compound & theory & shortest Mo–Si bond length between adsorbate and surface [Å] & shortest Mo-Mo bond length at the adsorbate/surface interface [Å] & d(Mo–O) in the adsorbate [Å] & d(O–H) in the adsorbate [Å] \\
\hline
Mo(OH) adsorbed on Si-terminated tetragonal MoSi2(112) & rev-vdW-DF2 & 2.50 & 3.24 & 1.89 & 0.97 \\